titanium nickel silicide (TiNiSi2) [P4/mmm, No. 123], neutral nickel vacancy (VNi), 32-atom cell, chemical potentials of the pure elements by DFT (LDA) => formation energy 0.99 eV
Ga2AlAs3 [P3m1], (11-20) surface, 8.0 Å film by PBE+D3 (remark: doubtful: it includes the strain energy of another functional's geometry) => surface energy γ 0.79 J/m2
tungsten germanide (WGe2) [I4/mmm, No. 139], neutral hydrogen at an interstitial site (H_{i}), W-rich limit, 48-atom supercell by PET-MAD-S 1.6 (machine-learned potential) => formation energy 1.16 eV
TaNbAsP [Imm2], (010) surface, 5.1 Å film by DFT-PBE => average DOS within approximately ±0.2 eV of the Fermi level 0.970 states/eV per atom